* N replacing O, with added F, close to the interface of the a-SiO2/a-InGaZnO4 heterostructure, model no. 2, z = 3.5 Å into amorphous InGaZnO4, with z = 0 at interface 1: HSE06 (remark: one site in one model) integrated spin density in charge state 0 0.00 μ_B
* interstitial H near the Si3N4/Si(001) interface, depth 2.1 Å in Si (interface 1), bonded to 1 Si in charge state +1 and to 1 Si in charge state -1: HSE06 (remark: one site in one model) integrated spin density in charge state -1 0.00 μ_B, minimum bond length at the H atom (H–Si bond), charge state -1 1.486 angstrom, IAO charge of the H atom, charge state -1 -0.06 e